Simulation summary

r2SCAN+U run on (121) Ga2BeO4 surface in Pnma, no. 62 finished: IP = 7.2 eV
r2SCAN+rVV10 run on (001) Au2SrGeS4 surface in I222, no. 23 finished: IP = 6.1 eV
r2SCAN run on (211) Ta2Sr2O7 surface in Fd-3m, no. 227 finished: IP = 5.2 eV
r2SCAN+rVV10 run on (100) Ga2InTe3 surface in C2/m, no. 12 finished: IP = 4.4 eV
r2SCAN run on (11-1) CuLaTeS surface in P21/c, no. 14 finished: IP = 4.7 eV
r2SCAN run on (11-22) LaHTe surface in P-6m2, no. 187 finished: IP = 4.6 eV
r2SCAN run on YTa3O9 in P21/m, (10-2) surface finished: IP = 7.2 eV
r2SCAN run on (0001) Ti3La4O12 surface in R-3, no. 148 finished: IP = 5.5 eV